{"formula": "Al₂In₂N₇Sc₃", "sg": "R3̄m", "case": "zinc substitutional on indium, 25% Zn", "xc": "r2SCAN", "cell length a [Å]": 3.117, "lattice parameter c [Å]": 53.45, "mean distance between the dopant and its 6 nearest neighbours [Å]": 2.215, "relative change in volume per atom [%]": -1.595}
{"formula": "La₂NiO₆Zn", "sg": "C2/m", "xc": "r2SCAN", "cell length a [Å]": 9.419, "cell parameter along the b axis [Å]": 5.425, "lattice parameter c [Å]": 5.522}
{"formula": "Sr3SeTe2", "sg": "Immm", "xc": "HSE06", "cell length a [Å]": 4.621, "cell parameter along the b axis [Å]": 6.576, "lattice parameter c [Å]": 13.93, "theoretical density [g/cm3]": 4.685, "average distance from each atom to its closest neighbor [Å]": 3.232, "shortest interatomic distance [Å]": 3.173}
{"formula": "Bi2S3", "sg": "R-3c", "xc": "HSE06", "cell length a [Å]": 7.227, "lattice parameter c [Å]": 18.53, "theoretical density [g/cm3]": 6.112, "average distance from each atom to its closest neighbor [Å]": 2.744, "shortest interatomic distance [Å]": 2.744, "experiment": "Bi2S3 (bismuthinite, Pnma): density 6.57 g/cm³ (average for natural mineral samples)"}